DFT results

When a surface Ir vacancy on Ir/Si-terminated IrSi(010) (MnP structure) (ideal cut) is calculated with RPBE + transition-state theory with r2SCAN vibrations (remark: the same calculation in r2SCAN missed its lab check on pure metals' adatoms; the perfect crystal would probably distort at 0 K; a lower path may exist; this ideal face wouldn't be stable in equilibrium; the crystal distorts easily, so it may depend on the cell; may not be converged with the cell's size), the log10 of the surface mass-transport diffusivity δD in cm³/s at 100 °C (across [100], stoichiometric crystal) is -50.7, the log10 of the surface mass-transport diffusivity δD in cm³/s at 300 °C (across [100], stoichiometric crystal) is -36.5 and the log10 of the surface mass-transport diffusivity δD in cm³/s at 400 °C (across [100], stoichiometric crystal) is -32.6. When the Si vacancy on Ni/Si-terminated fluorite NiSi2(110) (ideal cut) is calculated with r2SCAN + transition-state theory with r2SCAN vibrations (remark: this method missed its lab check on pure metals' adatoms; which defect holds an off-stoichiometry is unsure; this ideal face wouldn't be stable in equilibrium), the log10 of the surface mass-transport diffusivity δD in cm³/s at 100 °C (across [-110], stoichiometric crystal) is -42.3, the log10 of the surface mass-transport diffusivity δD in cm³/s at 300 °C (across [-110], stoichiometric crystal) is -30.0 and the log10 of the surface mass-transport diffusivity δD in cm³/s at 400 °C (across [-110], stoichiometric crystal) is -26.6.